Computed values

monoclinic lead(II) thiocyanate (C2/c)
functional: r²SCAN+rVV10
minimum optical vibrational frequency: 31 cm⁻¹
highest zone-centre phonon wavenumber with the longitudinal-optical (LO) correction: 2108 cm⁻¹
total hyperbolic bandwidth: 159 cm⁻¹
frequency of the softest polar mode: 44 cm⁻¹

TlGaTe2 (I4/mcm)
functional: r²SCAN+rVV10
minimum optical vibrational frequency: 22 cm⁻¹
highest zone-centre phonon wavenumber with the longitudinal-optical (LO) correction: 227 cm⁻¹

NaWO<sub>2</sub>N (P2<sub>1</sub>2<sub>1</sub>2<sub>1</sub>)
functional: r²SCAN+rVV10
minimum optical vibrational frequency: 47 cm⁻¹
highest zone-centre phonon wavenumber with the longitudinal-optical (LO) correction: 1114 cm⁻¹
total hyperbolic bandwidth: 710 cm⁻¹
frequency of the softest polar mode: 78 cm⁻¹

Sc(SCN)S (P2<sub>1</sub>/m)
functional: r²SCAN+rVV10
minimum optical vibrational frequency: -12 cm⁻¹
highest zone-centre phonon wavenumber with the longitudinal-optical (LO) correction: 2001 cm⁻¹

Pd<sub>2</sub>TiTe<sub>2</sub> (I-42d)
functional: r²SCAN+rVV10
minimum optical vibrational frequency: 75 cm⁻¹
highest zone-centre phonon wavenumber with the longitudinal-optical (LO) correction: 251 cm⁻¹

AgScTe<sub>2</sub> (R-3m)
functional: r²SCAN+rVV10
minimum optical vibrational frequency: 53 cm⁻¹
highest zone-centre phonon wavenumber with the longitudinal-optical (LO) correction: 244 cm⁻¹

cotunnite (PbCl2) (Pnma)
functional: r²SCAN+rVV10
minimum optical vibrational frequency: 26 cm⁻¹
frequency of the highest phonon mode: 226 cm⁻¹

Rb2AgBiBr6 (I4/m)
functional: r²SCAN+rVV10
minimum optical vibrational frequency: 14 cm⁻¹
highest zone-centre phonon wavenumber with the longitudinal-optical (LO) correction: 179 cm⁻¹
Rb vibrational wavenumber (in phase with its own images): 56 cm⁻¹